Formula, System, Theory, Remark, Work function [eV]
PbSTe, "2D form, in the unit cell of SnSTe", DFT-r2SCAN, doubtful, 5.33
Ta2Te3S, 2D form, DFT-PBEsol, doubtful, 5.06
NbWS4 (niobium tungsten sulfide), "2D form, both in-plane lattice constants changed by +1%", DFT-PBE, -, 5.93
SnHfSe2Te2, "2D form, uniaxial strain ε_yy = +1%, y in-plane and ⊥ shortest lattice vector", DFT-PBEsol, doubtful, 5.51
NbW2S6 (niobium tungsten sulfide), 2D form, MS2, -, 5.88
GeSc2SeTe3, sheet, DFT-HSE06, doubtful, 5.25
MoReTe4 (molybdenum rhenium telluride), 2D form, DFT-PBEsol, -, 4.43
Ga6SSe2Te6, 2D form, DFT-PBE, doubtful, 4.94
TaSe2 (tantalum selenide), 2D form, DFT (LDA), -, 5.65
SnTiS2Se2, 2D form, DFT-PBEsol, -, 5.90
ZrSe2 (zirconium selenide), "2D form, in the unit cell of ZrS2", DFT (LDA), -, 5.49
TaSnSe4 (tantalum tin selenide), "2D form, both in-plane lattice constants changed by +1.2%", DFT-PBEsol, -, 5.35
BiNbSe4 (bismuth niobium selenide), "2D form, uniaxial strain ε_yy = +0.75%, y in-plane and ⊥ shortest lattice vector", DFT-PBEsol, -, 5.54
TiSSe, 2D form, DFT-HSE06, doubtful: this k-mesh is coarse for a metal, 5.38
CrNbS4 (chromium niobium sulfide), "2D form, in the unit cell of CrNbSe4", optB86b-vdW, -, 6.03
CrCoS2Br2, 2D form, DFT-PBEsol, doubtful, 5.55
SnSTe, sheet, rev-vdW-DF2, doubtful, 5.81
VSnSe4 (vanadium tin selenide), "2D form, uniaxial strain ε_yy = -1%, y in-plane and ⊥ shortest lattice vector", DFT-PBEsol, -, 5.37
HfSeTe, sheet, DFT-PBE, -, 4.75
CoCl2 (cobalt chloride), "2D form, -1.5% uniaxial strain along the shortest lattice vector", DFT-PBEsol, -, 6.01
VTeSe, "sheet, on the lattice of NbTeSe", DFT-PBE, doubtful, 5.00
HfTaSe4 (hafnium tantalum selenide), "2D form, both in-plane lattice constants changed by +3%", DFT-r2SCAN, -, 4.95
Sb, "2D form, both in-plane lattice constants changed by -1%", DFT-PBEsol, doubtful, 3.79
SbVTe4, "2D form, ΔL/L_0 = +3% along the in-plane direction orthogonal to a shortest lattice vector, other dimensions clamped", DFT-PBEsol, -, 5.07
CdO, sheet, DFT (LDA), doubtful, 4.58
Ta2PdS6 (tantalum palladium sulfide), 2D form, DFT-PBE, -, 5.46
TiSnS4, "sheet, -2.4% biaxial strain in its plane", PW91, -, 6.24
ZrSnS2Se2, sheet, DFT-PBE, doubtful, 5.95
TaMoS4 (tantalum molybdenum sulfide), 2D form, DFT-PBEsol, -, 5.98
VSe2 (vanadium selenide), "2D form, both in-plane lattice constants changed by +0.5%", DFT-r2SCAN, not the ground state; doubtful, 5.39
WAsBr, "sheet, -1% biaxial strain in its plane", DFT (LDA), -, 4.69
Re2VS4Se2, sheet, RPBE, doubtful, 4.04